Simulation summary

formula	symmetry	case	theory	remark	result	measured
calcium selenide (CaSe)	P6_3/mmc	-	HSE06	-	length of lattice vector a 4.096 angstrom; lattice constant c 7.333 angstrom; ρ_calc 3.712 g/cc; ⟨d_NN⟩ 2.992 angstrom; mean separation ⟨d⟩ between calcium and its 6 closest neighbors 2.992 angstrom	CaSe (cubic, Fm-3m): density 3.8 g/cm³ (298 K)
LiYbCu2P2(10-10) surface	P-3m1	film 13.6 angstroms in thickness	r²SCAN	-	⟨d_NN⟩ 2.392 angstrom; distance between the top and bottom atomic planes of the slab 12.61 angstrom; shortest nearest-neighbor distance 2.188 angstrom	-
Sc6Al2O	Fm-3m	C substituting for O, 1 in 4	BEEF-vdW	doubtful: it includes the strain energy of another functional's geometry	energy of substitution 4.19 eV	-
Sc3Pt2Sn3(10-10) surface	P-62m	film 12.8 angstroms in thickness	HSE06	-	calculated E_gap 0.00 eV	-